| Formula | Space group | Case | Method | Remark | Magnetic moment [μB per atom] |
|---|---|---|---|---|---|
| rhombohedral GdKS2 | No. 166 | (11-20) surface, 8.1 Å film | HISS | - | 1.8 |
| rhombohedral Ni2SeY2 | No. 166 | (11-20) surface, 7.8 Å film | r2SCAN+rVV10 | - | 0.0 |
| Fe10Si | - | (100) film, about 10 Å thick, with Co for the outermost Fe | optB88-vdW | - | 2.1 |
| tetragonal Fe4Ge2Hf | No. 136 | (100) surface, 6.9 Å film | r2SCAN+rVV10 | - | 1.6 |
| tetragonal CrLi2NaO4 | No. 121 | (100) surface, 7.5 Å film | WC | - | 0.1 |
| TaMn2S6 | C2/m | sheet, 2 layers | HSE06 | doubtful: the k-mesh, or the interpolation on it, may be too coarse | 0.8 |
| monoclinic ClSV | No. 12 | freestanding sheet, 1 layer | r2SCAN | - | 0.7 |
| tetragonal FeTi4Zn | No. 123 | (110) surface, 8.3 Å film | r2SCAN | - | 0.3 |
| monoclinic PdTe6V2 | No. 12 | freestanding sheet, 1 layer | rVV10 | - | 0.3 |
| hexagonal Co3Ni3V | No. 176 | - | LDA | - | 0.7 |
| orthorhombic BrCoTe | No. 59 | - | PBEsol+SOC | - | 0.0 |
| L21 Au2HoIn | - | - | WC | - | 0.9 |